Crystal; Symmetry; System; Theory; Defect formation energy [eV]
Pt4NiAu; #123; neutral missing Ni atom, 24-atom cell, μ_i = μ_i(pure element); SevenNet-0 (machine-learned potential); 0.71